DFT results

Calculations on NbRu2Ti in P4/mmm with DFT (PBEsol) yield a cell volume per atom of 14.7 Å^3/atom.

Calculations on Sn3C2Ge in P63mc (+3% biaxial strain in the (11-20) plane) with PET-OMAD-S (machine-learned potential) yield a cell volume per atom of 20.0 Å^3/atom.

Calculations on K2S6TaV in P4/mmm with DFT-LDA yield a cell volume per atom of 20.5 Å^3/atom.

With MACE-MPA-0 (machine-learned potential), we obtain for ordered Ge0.5Si0.5O2 in Cmmm (under uniaxial strain of +2% in the [100] direction) a cell volume per atom of 9.0 Å^3/atom.